Computed values

intermetallic Ta$_{10}$NbV (C2/m) by r²SCAN -> density ρ 15.29 g/cm3, mean nearest-neighbor separation 2.804 Å, length of lattice vector a 9.296 Å, b-axis lattice constant 6.564 Å, lattice parameter c 7.336 Å, angle β between the conventional lattice vectors a and c 108.6 °